crystal; space group; theory; remark; mixing energy relative to Li2ThGeSe4 and Li2ThGeS4 in the P2/m structure [meV atom⁻¹]
Li2ThGeSe2S2; P2/m; revTPSS; doubtful: it includes the strain energy of another functional's geometry; 27.70